Simulation summary

La2FeIr4Ga3 in P-4m2; PET-OMat-S (machine-learned potential) (remark: not the ground state); volume per atom: 19 Å^3/atom